{"formula": "orthorhombic Ag2CdGeS4", "sg": "Pmn2_1, no. 31", "xc": "r2SCAN shifted to the HSE06 gap", "refractive index at long wavelengths": 2.44, "electronic permittivity": 5.95, "refractive index at 589 nm": 2.70, "birefringence at long wavelengths": 0.075, "birefringence at 589 nm": 0.205, "onset of direct absorption at 1 per μm [eV]": 1.94}